Calculations on Ba1 O6 Sn1 Sr1 V1 in P3m1 with GGA-PBE yield a volumetric mass density of 5.196 g/cc, an average nearest-neighbor distance of 2.129 Å, an a of 5.860 Å, a unit cell dimension c of 5.272 Å and an average nearest-neighbor distance at the 6-coordinate V site of 1.972 Å.
Calculations on Hf1 O4 Sn1 in I41/a with r²SCAN yield a volumetric mass density of 8.888 g/cc, an average nearest-neighbor distance of 2.006 Å, an a of 5.063 Å, a unit cell dimension c of 10.53 Å and a minimum Sn–neighbor distance d_min of 1.985 Å.
With GGA-PBEsol, we obtain for Ag3 Nb1 Se4 in Imm2 a volumetric mass density of 6.086 g/cc, an average nearest-neighbor distance of 2.509 Å, an a of 7.741 Å, a lattice parameter b of 8.712 Å and a unit cell dimension c of 11.85 Å.
Calculations on As2 Fe1 Na1 Ni1 in I-4m2 with GGA-PBE yield a volumetric mass density of 5.431 g/cc, an average nearest-neighbor distance of 2.499 Å, an a of 3.770 Å, a unit cell dimension c of 12.37 Å and an average nearest-neighbor distance at the 20-coordinate Na site of 3.472 Å.
Calculations on Pt3 W4 in I4mm with GGA-PBE yield a volumetric mass density of 19.77 g/cc, an average nearest-neighbor distance of 2.744 Å, an a of 2.747 Å, a unit cell dimension c of 29.41 Å and an average nearest-neighbor distance at the 14-coordinate Pt site of 2.967 Å.
Calculations on ordered Zr1.5Hf1.5N4 in R-3m with GGA-PBEsol yield a volumetric mass density of 8.283 g/cc, an average nearest-neighbor distance of 2.113 Å, an a of 6.387 Å, a unit cell dimension c of 15.69 Å and an average nearest-neighbor distance at the 6-coordinate Hf site of 2.188 Å.
Calculations on Li2 Mn3 O8 Sb1 in C2/m with GGA-PBE yield a volumetric mass density of 4.539 g/cc, an average nearest-neighbor distance of 1.938 Å, an a of 10.07 Å, a lattice parameter b of 6.116 Å, a unit cell dimension c of 6.226 Å and an angle between the a and c axes of the conventional cell of 125.2 °.
With PBE+D3(BJ), we obtain for PbHfCSn in Pmm2 a volumetric mass density of 9.252 g/cc, an average nearest-neighbor distance of 2.366 Å, an a of 3.454 Å, a lattice parameter b of 3.625 Å, a unit cell dimension c of 7.402 Å and an average nearest-neighbor distance at the 2-coordinate Hf site of 2.125 Å.
Calculations on Fe2CoPd in Amm2 with GGA-PBE yield a volumetric mass density of 9.038 g/cc, an average nearest-neighbor distance of 2.511 Å, an a of 6.947 Å, a lattice parameter b of 3.852 Å, a unit cell dimension c of 11.41 Å and an average nearest-neighbor distance at the 12-coordinate Pd site of 2.651 Å.
Calculations on Cd5 Mg1 S6 in P3m1 with GGA-PBEsol yield a volumetric mass density of 4.425 g/cc, an average nearest-neighbor distance of 2.502 Å, an a of 4.109 Å, a unit cell dimension c of 19.99 Å and an average nearest-neighbor distance at the 4-coordinate S site of 2.511 Å.
Calculations on ordered Mg0.4Cd0.6O in R3m with GGA-PBE yield a volumetric mass density of 5.135 g/cc, an average nearest-neighbor distance of 2.096 Å, an a of 3.459 Å, a unit cell dimension c of 43.60 Å and an average nearest-neighbor distance at the 4-coordinate Cd site of 2.203 Å.
With GGA-PBEsol, we obtain for Sb (antimony) in P4/mmm a volumetric mass density of 7.035 g/cc, an average nearest-neighbor distance of 3.047 Å, an a of 3.071 Å, a unit cell dimension c of 3.047 Å and an average nearest-neighbor distance at the 6-coordinate Sb site of 3.063 Å. When Sb (rhombohedral, R-3m) is measured, the density is 6.7 g/cm³ (293 K).
With GGA-PBE, we obtain for ordered Cd0.5Hg0.5Te in P3m1 (ordered P3m1 structure with 25% unlike-atom pairs) a volumetric mass density of 6.439 g/cc, an average nearest-neighbor distance of 2.875 Å, an a of 4.691 Å and a unit cell dimension c of 30.76 Å.
Calculations on CuInO2 in P3m1 with GGA-PBE yield a volumetric mass density of 6.058 g/cc, an average nearest-neighbor distance of 2.089 Å, an a of 3.482 Å, a unit cell dimension c of 5.491 Å and an average nearest-neighbor distance at the 4-coordinate In site of 2.144 Å.
Calculations on ScGaO3 in C2/m with GGA-PBEsol yield a volumetric mass density of 4.595 g/cc, an average nearest-neighbor distance of 1.889 Å, an a of 12.80 Å, a lattice parameter b of 3.165 Å, a unit cell dimension c of 5.942 Å and an angle between the a and c axes of the conventional cell of 102.3 °.
Calculations on ordered Mg0.5Zn0.5O in P3m1 with r²SCAN yield a volumetric mass density of 5.314 g/cc, an average nearest-neighbor distance of 2.110 Å, an a of 2.998 Å and a unit cell dimension c of 14.65 Å.